First-principles data

Within transition-state theory on HSE06-D3(BJ)//r2SCAN+rVV10, the reaction SiHCl3(g) → SiHCl2* + Cl* (dissociative adsorption; SiHCl2 goes to the C atom and Cl to the Si atom) at the two atoms of one dimer (bare Si and bare C) on otherwise H-passivated Si(001)-2×1 surface (2.36 nm² supercell) (remark: r2SCAN+rVV10 missed its lab check on barriers) is found to have a log10 of the gas-surface reaction rate in s⁻¹ per free site at a reactant gas pressure of 1 Torr and 400 °C of 3.8, a log10 of the gas-surface reaction rate in s⁻¹ per free site at a reactant gas pressure of 1 Torr and 600 °C of 3.3, a log10 of the gas-surface reaction rate in s⁻¹ per free site at a reactant gas pressure of 1 Torr and 800 °C of 3.1, a log10 of the gas-surface reaction rate in s⁻¹ per free site at a reactant gas pressure of 1 Torr and 1000 °C of 2.9, a log10 k_ads→TS (k in s⁻¹) at 400 °C of 11.0 and a log10 k_ads→TS (k in s⁻¹) at 600 °C of 11.2.